First-principles data

Compound  Symmetry  Functional  Remark  ΔE_mix vs. I4/mmm LaAu4 and I4/mmm LaPt4 [meV per atom]
LaPt2Au2  Immm  vdW-DF  doubtful: the cell and its end members may not have kept one structure  -37.47
LaPtAu3  Imm2, No. 44  r2SCAN meta-GGA  doubtful: the cell and its end members may not have kept one structure  -11.49